Computed values

When CoAuSn2 (space group P-3m1) is calculated with PET-OMat-S (machine-learned potential), the second-order elastic constant C44 is 47.58 GPa, the Voigt-Reuss-Hill Poisson ratio ν_VRH is 0.325, the polycrystalline longitudinal sound velocity is 3.736 km s⁻¹, the S-wave velocity of the polycrystalline material is 1.901 km s⁻¹ and the elastic-constant Debye temperature T_D is 234.2 K.

We ran MACE-MPA-0 (machine-learned potential) on NaAg2YCl6 (space group R3) and found that its second-order elastic constant C44 is 6.30 GPa, its Voigt-Reuss-Hill Poisson ratio ν_VRH is 0.384, its polycrystalline longitudinal sound velocity is 3.229 km s⁻¹, its S-wave velocity of the polycrystalline material is 1.404 km s⁻¹ and its elastic-constant Debye temperature T_D is 158.6 K.

When Lu3Co2Zn (space group P4/mmm) (with the lattice vectors of Y3Co2Zn) is calculated with PET-OMat-S (machine-learned potential), the second-order elastic constant C44 is 33.72 GPa, the Voigt-Reuss-Hill Poisson ratio ν_VRH is 0.298, the polycrystalline longitudinal sound velocity is 3.046 km s⁻¹, the S-wave velocity of the polycrystalline material is 1.633 km s⁻¹ and the elastic-constant Debye temperature T_D is 199.6 K.

We ran PET-OMat-S (machine-learned potential) on Na3LuCl6 (space group R3) and found that its second-order elastic constant C44 is 9.14 GPa, its Voigt-Reuss-Hill Poisson ratio ν_VRH is 0.319, its polycrystalline longitudinal sound velocity is 3.375 km s⁻¹, its S-wave velocity of the polycrystalline material is 1.742 km s⁻¹ and its elastic-constant Debye temperature T_D is 194.7 K.

We ran CHGNet 0.3.0 (machine-learned potential) on ScCr2AlO6 (space group R3) and found that its second-order elastic constant C44 is 78.99 GPa, its Voigt-Reuss-Hill Poisson ratio ν_VRH is 0.312, its polycrystalline longitudinal sound velocity is 7.780 km s⁻¹, its S-wave velocity of the polycrystalline material is 4.066 km s⁻¹ and its elastic-constant Debye temperature T_D is 622.9 K.

When LiTaRuSi (space group F-43m) is calculated with r2SCAN meta-GGA, the second-order elastic constant C44 is 138.6 GPa, the Voigt-Reuss-Hill Poisson ratio ν_VRH is 0.287, the polycrystalline longitudinal sound velocity is 5.853 km s⁻¹, the S-wave velocity of the polycrystalline material is 3.198 km s⁻¹ and the elastic-constant Debye temperature T_D is 444.5 K.

We ran MEAM (force field) on MnFe2Ni (space group P4/mmm) and found that its second-order elastic constant C44 is 69.77 GPa, its Voigt-Reuss-Hill Poisson ratio ν_VRH is 0.356, its polycrystalline longitudinal sound velocity is 5.397 km s⁻¹, its S-wave velocity of the polycrystalline material is 2.549 km s⁻¹ and its elastic-constant Debye temperature T_D is 375.1 K.

When Li3MgV2Pd18 (space group I4mm) is calculated with SevenNet-0 (machine-learned potential), the second-order elastic constant C44 is 52.11 GPa, the Voigt-Reuss-Hill Poisson ratio ν_VRH is 0.370, the polycrystalline longitudinal sound velocity is 4.332 km s⁻¹, the S-wave velocity of the polycrystalline material is 1.969 km s⁻¹ and the elastic-constant Debye temperature T_D is 268.1 K.

We ran BEEF-vdW on Fe3CuO (space group Pm-3m) and found that its second-order elastic constant C44 is 52.26 GPa, its maximum local spin moment is 2.389 Bohr magnetons, its Voigt-Reuss-Hill Poisson ratio ν_VRH is 0.308, its polycrystalline longitudinal sound velocity is 5.809 km s⁻¹, its S-wave velocity of the polycrystalline material is 3.057 km s⁻¹ and its elastic-constant Debye temperature T_D is 452.6 K.

We ran DFT (PBEsol) on NiAl2B2 (space group P4/mbm) and found that its second-order elastic constant C44 is 72.07 GPa, its Voigt-Reuss-Hill Poisson ratio ν_VRH is 0.261, its polycrystalline longitudinal sound velocity is 8.513 km s⁻¹, its S-wave velocity of the polycrystalline material is 4.843 km s⁻¹ and its elastic-constant Debye temperature T_D is 753.4 K.

We ran SevenNet-l3i5 (machine-learned potential) on Ni2InCuSn4 (space group P-3m1) (with the lattice vectors of Ni2PdCuSn4) and found that its second-order elastic constant C44 is 37.60 GPa, its Voigt-Reuss-Hill Poisson ratio ν_VRH is 0.412, its polycrystalline longitudinal sound velocity is 4.146 km s⁻¹, its S-wave velocity of the polycrystalline material is 1.602 km s⁻¹ and its elastic-constant Debye temperature T_D is 204.0 K.

When Cs2TaSBr5 (space group I4mm) is calculated with PET-OMAD-S (machine-learned potential), the second-order elastic constant C44 is 6.89 GPa, the Voigt-Reuss-Hill Poisson ratio ν_VRH is 0.278, the polycrystalline longitudinal sound velocity is 2.017 km s⁻¹, the S-wave velocity of the polycrystalline material is 1.117 km s⁻¹ and the elastic-constant Debye temperature T_D is 115.3 K.

When Sr2Ag4Si3 (space group I-4m2) is calculated with PET-OMat-S (machine-learned potential), the second-order elastic constant C44 is 24.67 GPa, the Voigt-Reuss-Hill Poisson ratio ν_VRH is 0.311, the polycrystalline longitudinal sound velocity is 4.056 km s⁻¹, the S-wave velocity of the polycrystalline material is 2.125 km s⁻¹ and the elastic-constant Debye temperature T_D is 250.2 K.

When Ti5Mn4Cu (space group P4/mmm) is calculated with MACE-MPA-0 (machine-learned potential), the second-order elastic constant C44 is 51.12 GPa, the Voigt-Reuss-Hill Poisson ratio ν_VRH is 0.324, the polycrystalline longitudinal sound velocity is 5.888 km s⁻¹, the S-wave velocity of the polycrystalline material is 3.005 km s⁻¹ and the elastic-constant Debye temperature T_D is 421.7 K.

We ran SevenNet-l3i5 (machine-learned potential) on Mo5W4Al (space group P4/mmm) and found that its second-order elastic constant C44 is 64.92 GPa, its Voigt-Reuss-Hill Poisson ratio ν_VRH is 0.381, its polycrystalline longitudinal sound velocity is 5.041 km s⁻¹, its S-wave velocity of the polycrystalline material is 2.212 km s⁻¹ and its elastic-constant Debye temperature T_D is 295.5 K.

We ran rev-vdW-DF2 on AgCN (space group R3m) and found that its second-order elastic constant C44 is -0.56 GPa.

When Co2Ag2Cu (space group R3m) is calculated with MACE-MPA-0 (machine-learned potential), the second-order elastic constant C44 is 37.66 GPa, the Voigt-Reuss-Hill Poisson ratio ν_VRH is 0.337, the polycrystalline longitudinal sound velocity is 4.502 km s⁻¹, the S-wave velocity of the polycrystalline material is 2.232 km s⁻¹ and the elastic-constant Debye temperature T_D is 308.4 K.

When ScZr4Tl5 (space group P4/mmm) is calculated with PET-OMat-S (machine-learned potential), the second-order elastic constant C44 is 56.09 GPa, the Voigt-Reuss-Hill Poisson ratio ν_VRH is 0.294, the polycrystalline longitudinal sound velocity is 3.530 km s⁻¹, the S-wave velocity of the polycrystalline material is 1.905 km s⁻¹ and the elastic-constant Debye temperature T_D is 222.7 K.

We ran PET-MAD-S 1.6 (machine-learned potential) on La3RhCd3Sn2 (space group P-62m) and found that its second-order elastic constant C44 is 35.87 GPa, its Voigt-Reuss-Hill Poisson ratio ν_VRH is 0.292, its polycrystalline longitudinal sound velocity is 3.491 km s⁻¹, its S-wave velocity of the polycrystalline material is 1.893 km s⁻¹ and its elastic-constant Debye temperature T_D is 211.2 K.

When Ge4STe3 (space group R3m) is calculated with DFT (PBEsol), the second-order elastic constant C44 is 46.81 GPa, the Voigt-Reuss-Hill Poisson ratio ν_VRH is 0.232, the polycrystalline longitudinal sound velocity is 3.800 km s⁻¹, the S-wave velocity of the polycrystalline material is 2.246 km s⁻¹ and the elastic-constant Debye temperature T_D is 253.4 K.

When Zr3IrNi3Si5 (space group R3m) is calculated with MACE-MPA-0 (machine-learned potential), the second-order elastic constant C44 is 6.82 GPa, the Voigt-Reuss-Hill Poisson ratio ν_VRH is 0.436, the polycrystalline longitudinal sound velocity is 4.660 km s⁻¹, the S-wave velocity of the polycrystalline material is 1.567 km s⁻¹ and the elastic-constant Debye temperature T_D is 208.8 K.

We ran MACE-MPA-0 (machine-learned potential) on Fe5Ga2Ge (space group I4/mmm) and found that its second-order elastic constant C44 is 103.3 GPa, its Voigt-Reuss-Hill Poisson ratio ν_VRH is 0.336, its polycrystalline longitudinal sound velocity is 5.130 km s⁻¹, its S-wave velocity of the polycrystalline material is 2.550 km s⁻¹ and its elastic-constant Debye temperature T_D is 368.6 K.

When LiVPt2 (space group P4/mmm) is calculated with MACE-MPA-0 (machine-learned potential), the second-order elastic constant C44 is 77.31 GPa, the Voigt-Reuss-Hill Poisson ratio ν_VRH is 0.289, the polycrystalline longitudinal sound velocity is 4.039 km s⁻¹, the S-wave velocity of the polycrystalline material is 2.200 km s⁻¹ and the elastic-constant Debye temperature T_D is 303.8 K.

We ran HSE06 hybrid DFT on L12 TiIr3 (at p = 2 GPa) and found that its second-order elastic constant C44 is 275.8 GPa, its Voigt-Reuss-Hill Poisson ratio ν_VRH is 0.240, its polycrystalline longitudinal sound velocity is 5.852 km s⁻¹, its S-wave velocity of the polycrystalline material is 3.424 km s⁻¹ and its elastic-constant Debye temperature T_D is 468.9 K.